As1 Br5 F6 (C2/c) was studied in r²SCAN+rVV10, where its valence-band separation Ev1 − Ev2 equals 0.16 eV.
CaCoCmO₄ (I4mm) was studied in r²SCAN+U, where its electron band mass equals 0.76 m_0.
Within r2SCAN, Al2 Ge1 Hf1 (I4/mmm) is found to have an imaginary dielectric function ε2 (interband only) at 3 eV of 28 and an imaginary dielectric function ε2 (interband only) at 5 eV of 11.
Within r2SCAN, Pr2Zn6Ge3 (P-62m) is found to have a mean ε2 over 800–2500 nm (interband only, no Drude term) of 21.